DFT results

At the r²SCAN+rVV10 level, a surface Ga atom (bonded to 5 O; 1.7 Å below the adsorbate-free surface's top heavy atom) beside reacted HCl (split into Cl (on Ga) and H (on O)) on bare β-Ga2O3(010) (coverage 0.73 per nm²) (remark: the surface is metastable, as it has a lower form; other products may be lower) shows a shortest bond length Ga-O of 1.86 Å and a longest bond length Ga-O of 2.10 Å.
At the TASK on r²SCAN geometries level, ZnO:Nb (P6₃mc) with [Nb] = 5.9×10²⁰ cm⁻³ (1.39% of Zn sites) (neutral dopant superlattice, lattice fixed at the undoped r2SCAN value, Cs site, without SOC) (remark: not checked against measurements; another form is close in energy, and other methods may prefer it) shows a shift on doping of the lowest level into which the valence band edge splits (majority spin) of -0.293 eV, a spectral weight of the lowest level into which the valence band edge splits (majority spin) of 13 %, a shift on doping of the second-lowest level into which the valence band edge splits (majority spin) of 0.031 eV and a spectral weight of the second-lowest level into which the valence band edge splits (majority spin) of 79 %.